DFT results

Compound, Case, Functional, Remark, "q(EF = E_VBM), a-InGaZnO₄ [e]", Equilibrium charge state at EF = EC in a-InGaZnO₄ [e]
Cl_i near the a-Al₂O₃/a-InGaZnO₄ interface, "in amorphous InGaZnO₄, 0.9 Å from interface 1, coordinated by 1 Ga and 1 Zn in charge state +1 and by 1 Ga and 1 Zn in charge state -1", TASK, one site in one model; shallow levels aren't counted; includes a wider rearrangement of the stack; the defect moves or rebonds away from this site, 1, -1